According to r²SCAN, Cl trapped at a vacancy of Pd in Pd2Si (P-62m) (the lowest of the inequivalent Pd sites, Cl next to 6 Pd and 5 Si, host Si displaced off the lattice sites) has a ħω_min of the three Cl normal modes (frozen host) of 16 meV, a ħω_2 of Cl in the frozen host (ω$_1$ ≤ ω$_2$ ≤ ω$_3$) of 22 meV and a highest vibrational mode energy ħω of Cl (host atoms fixed) of 23 meV.

At the r²SCAN level, Cl bound to the C vacancy in Ti$_2$AlC (P6$_3$/mmc, hexagonal) (nearest neighbors of Cl: 6 Ti) shows a ħω_min of the three Cl normal modes (frozen host) of 43 meV, a ħω_2 of Cl in the frozen host (ω$_1$ ≤ ω$_2$ ≤ ω$_3$) of 51 meV and a highest vibrational mode energy ħω of Cl (host atoms fixed) of 51 meV.

At the r²SCAN level, interstitial Cl diffusion in NbAl$_3$ (I4/mmm, tetragonal) (highest saddle point for 3D diffusion, Cl coordinated by 3 Al and 2 Nb, host Al displaced from lattice sites) shows a lower local-mode energy ħω_⊥ of chlorine transverse to the path (frozen host) of 49 meV and a higher vibrational energy ħω of Cl perpendicular to the migration path (host atoms fixed) of 54 meV.